Computed values

[PET-MAD-S 1.6 (machine-learned potential)] trigonal AuCuSn2 (P-3m1, No. 164): shear modulus (VRH average) = 27.65 GPa, polycrystalline Young's modulus (Hill) = 74.62 GPa, single-crystal elastic constant C11 = 111.6 GPa, single-crystal elastic constant C12 = 72.05 GPa, single-crystal elastic constant C13 = 56.00 GPa, single-crystal elastic constant C33 = 154.6 GPa
[GFN1-xTB (tight binding)] orthorhombic Ga2Al2As3P (Fmm2, No. 42): shear modulus (VRH average) = 31.47 GPa, polycrystalline Young's modulus (Hill) = 81.05 GPa, energy relative to the composition-weighted average of GaAlAs2 and GaAlP2 in their P-4m2 forms = -18.52 meV/atom, ν_VRH = 0.288, empirical-model Hv = 4.752 GPa, polycrystalline longitudinal sound velocity = 5.045 km/s
[PET-OMAD-S (machine-learned potential)] PbSnSTe (R3m): shear modulus (VRH average) = 22.66 GPa, polycrystalline Young's modulus (Hill) = 58.44 GPa, single-crystal elastic constant C11 = 75.57 GPa, single-crystal elastic constant C12 = 26.85 GPa, single-crystal elastic constant C13 = 38.11 GPa, single-crystal elastic constant C33 = 59.48 GPa
[DFT (PBE)] ZnCd3Te2Se2 (Fmm2): shear modulus (VRH average) = 16.09 GPa, polycrystalline Young's modulus (Hill) = 42.79 GPa, highest Γ-point phonon frequency of the simulation cell = 177.3 cm-1, energy relative to the composition-weighted average of Cd2TeSe and Zn2TeSe in their P-4m2 forms = 3.965 meV/atom, ν_VRH = 0.330, polycrystalline longitudinal sound velocity = 3.416 km/s